Calculated properties

Calculations on C13H13N3OS [P21, #4] with r2SCAN+rVV10 yield a dNN(C–C) of 1.37 Å and a C–S nearest-neighbor distance of 1.68 Å.

Calculations on yttrium iron iridium boride (Y2Fe3Ir2B4) [Fmmm, #69] with r²SCAN yield a Fe–B nearest-neighbor distance of 2.05 Å, an Ir–B nearest-neighbor distance of 2.12 Å and an Y–B nearest-neighbor distance of 2.93 Å.

Calculations on intermetallic La9In2Al [P4/mmm, #123] with r²SCAN yield a La–Al nearest-neighbor distance of 3.52 Å, a dNN(La–La) of 3.52 Å and a La–In nearest-neighbor distance of 3.57 Å.

With r²SCAN, we obtain for intermetallic V4Ir5Zn [P4/mmm, #123] a V–Ir nearest-neighbor distance of 2.57 Å and an Ir–Zn nearest-neighbor distance of 2.68 Å.

With r²SCAN, we obtain for zirconium iron silicide (Zr3Fe2Si4) [C2/m, #12] a Fe–Si nearest-neighbor distance of 2.26 Å and a Zr–Si nearest-neighbor distance of 2.75 Å.

Calculations on intermetallic Sc3Mg3Rh2 [P-62m, #189] with r²SCAN yield a Sc–Rh nearest-neighbor distance of 2.76 Å and a Mg–Rh nearest-neighbor distance of 2.97 Å.

With r²SCAN, we obtain for intermetallic La8IrSn2 [C2/m, #12] a La–Ir nearest-neighbor distance of 2.84 Å, a dNN(La–La) of 3.08 Å and a La–Sn nearest-neighbor distance of 3.39 Å.

With r²SCAN, we obtain for V2Ni5Pt2 [P-1] a V–Ni nearest-neighbor distance of 2.44 Å, a Ni–Pt nearest-neighbor distance of 2.49 Å and a dNN(Ni–Ni) of 2.52 Å.

With r²SCAN, we obtain for ZrNb2 [P63/mmc] a dNN(Nb–Nb) of 2.71 Å and a Zr–Nb nearest-neighbor distance of 3.20 Å.

Calculations on Cs2Pu2O7 [C2/m] with r²SCAN yield a Pu–O nearest-neighbor distance of 1.81 Å and a Cs–O nearest-neighbor distance of 2.97 Å.

Calculations on intermetallic Ca3Rh7Ga2 [R-3m, #166] with r²SCAN yield a Rh–Ga nearest-neighbor distance of 2.50 Å, a dNN(Rh–Rh) of 2.62 Å, a Ca–Rh nearest-neighbor distance of 3.07 Å and a Ca–Ga nearest-neighbor distance of 3.13 Å.

With r²SCAN, we obtain for intermetallic SrIr2 [P63/mmc, #194] a dNN(Ir–Ir) of 2.67 Å and a Sr–Ir nearest-neighbor distance of 3.16 Å.

With r²SCAN, we obtain for intermetallic TiRh2 [Pnma, #62] a Ti–Rh nearest-neighbor distance of 2.55 Å.

Calculations on Ba2CaAg3Sb4 [P-4m2] with r2SCAN+rVV10 yield an Ag–Sb nearest-neighbor distance of 2.75 Å, a Ca–Sb nearest-neighbor distance of 3.02 Å and a Ba–Ag nearest-neighbor distance of 3.69 Å.

Calculations on Mn(SO4)2·2H2O [P-1, #2] with r2SCAN+U+rVV10 yield a H–O nearest-neighbor distance of 0.99 Å, a S–O nearest-neighbor distance of 1.44 Å and a Mn–O nearest-neighbor distance of 1.86 Å.

Calculations on intermetallic FePt2Au [R-3m, #166] with r²SCAN yield a Fe–Pt nearest-neighbor distance of 2.62 Å and a dNN(Au–Au) of 2.78 Å.

Calculations on CaMgAuIn [C2/m] with r²SCAN yield a Mg–Au nearest-neighbor distance of 2.72 Å, an Au–In nearest-neighbor distance of 2.87 Å and a Ca–Au nearest-neighbor distance of 3.03 Å.

Calculations on Nb4Re [R-3m] with r²SCAN yield a dNN(Nb–Nb) of 2.76 Å and a Nb–Re nearest-neighbor distance of 2.78 Å.

Calculations on intermetallic SrAg10Zn2 [Fmmm, #69] with r²SCAN yield an Ag–Zn nearest-neighbor distance of 2.68 Å, a dNN(Ag–Ag) of 2.69 Å and a Sr–Ag nearest-neighbor distance of 3.34 Å.

Calculations on intermetallic HfCoPdZn [F-43m, #216] with r²SCAN yield a Co–Zn nearest-neighbor distance of 2.69 Å, a Hf–Co nearest-neighbor distance of 2.69 Å and a Hf–Pd nearest-neighbor distance of 2.69 Å.

Calculations on Nb2W3Mo [Cmmm] with r²SCAN yield a W–Mo nearest-neighbor distance of 2.74 Å and a Nb–W nearest-neighbor distance of 2.76 Å.

Calculations on As1 Er1 Se1 [Pnma, #62] with r²SCAN yield a dNN(As–As) of 2.56 Å and an Er–Se nearest-neighbor distance of 2.86 Å.

With r²SCAN, we obtain for intermetallic CaMg2Pd2 [I4/mmm, #139] a dNN(Pd–Pd) of 2.62 Å, a Mg–Pd nearest-neighbor distance of 2.67 Å and a Ca–Pd nearest-neighbor distance of 3.24 Å.

With r²SCAN, we obtain for intermetallic ScZr3Ru4 [Pmmm, #47] a Zr–Ru nearest-neighbor distance of 2.77 Å and a Sc–Ru nearest-neighbor distance of 2.81 Å.

With r2SCAN+U+rVV10, we obtain for mercury manganese titanium iodide (HgMnTiI6) [P312, #149] a Mn–I nearest-neighbor distance of 2.89 Å, a Ti–I nearest-neighbor distance of 2.90 Å and a Hg–I nearest-neighbor distance of 3.07 Å.

With r²SCAN, we obtain for cesium potassium europium fluoride (Cs2KEuF6) [P-1, #2] a Eu–F nearest-neighbor distance of 2.23 Å, a K–F nearest-neighbor distance of 2.58 Å and a Cs–F nearest-neighbor distance of 3.03 Å.

Calculations on intermetallic Sc5IrPt2In2 [P4/mbm, #127] with r²SCAN yield a Sc–Pt nearest-neighbor distance of 2.67 Å, a Sc–Ir nearest-neighbor distance of 2.78 Å and a Pt–In nearest-neighbor distance of 3.06 Å.

Calculations on intermetallic MgPdGa2 [Cmcm, #63] with r²SCAN yield a Pd–Ga nearest-neighbor distance of 2.58 Å and a Mg–Pd nearest-neighbor distance of 2.65 Å.

Calculations on Ge1 Rh4 Sc2 Si1 [Amm2, #38] with r²SCAN yield a Rh–Si nearest-neighbor distance of 2.43 Å, a Rh–Ge nearest-neighbor distance of 2.50 Å and a Sc–Rh nearest-neighbor distance of 2.78 Å.

With r2SCAN+rVV10, we obtain for Cl1 Rb1 Te2 U1 [P21/m, #11] a U–Cl nearest-neighbor distance of 2.61 Å, a U–Te nearest-neighbor distance of 3.00 Å and a Rb–Cl nearest-neighbor distance of 3.21 Å.

With r²SCAN, we obtain for titanium tungsten boride (TiW3B4) [Pmm2, #25] a dNN(B–B) of 1.84 Å, a Ti–B nearest-neighbor distance of 2.32 Å and a W–B nearest-neighbor distance of 2.32 Å.

Calculations on magnesium cobalt boride (Mg2CoB6) [Pbam, #55] with r²SCAN yield a dNN(B–B) of 1.68 Å, a Co–B nearest-neighbor distance of 2.16 Å and a Mg–B nearest-neighbor distance of 2.38 Å.